Simulation summary

| crystal | symmetry | system | theory | remark | log10 of the sulfur solubility (atoms per host atom) at 100 °C | log10 of the sulfur solubility (atoms per host atom) at 400 °C | log10 of the sulfur solubility (atoms per host atom) at 800 °C |
|---|---|---|---|---|---|---|---|
| Ni2Si | No. 62 | S_i center, P_S2 = 1 bar, solid solution only, compounds not considered | PBEsol on rescaled r2SCAN geometries | not checked against measurements; the small cell strains the interstitial, raising its energy | -51.5 | -30.8 | -21.1 |
| Ni3Si | No. 221 | S_i center, P_S2 = 1 bar, solid solution only, compounds not considered | r2SCAN+rVV10 on rescaled r2SCAN geometries | not checked against measurements; the small cell strains the interstitial, raising its energy | -52.7 | -31.2 | -21.2 |
| Ru | P63/mmc | interstitial S, under 1 bar of S2, if no compound forms | RPBE on rescaled r2SCAN geometries | not checked against measurements; the small cell strains the interstitial, raising its energy | -51.5 | -31.0 | -21.4 |
| NTa2 | No. 162 | S_i center, S on the N site with the host atom pushed off it, p(H2S) = p(H2) = 1 bar, assuming no compound formation | r²SCAN | not checked against measurements; the lowest interstitial has a host atom off its site, which may take a high barrier to reach; in the undisturbed crystal it would dissolve less, bind to vacancies more strongly and perhaps move faster | -43.2 | -25.4 | -17.0 |
| CW | No. 187 | S_i center, kick-out configuration with S on the C site, in equilibrium with 1 bar S2, provided no compound precipitates | r2SCAN+rVV10 on rescaled r2SCAN geometries | not checked against measurements | -75.5 | -44.0 | -29.3 |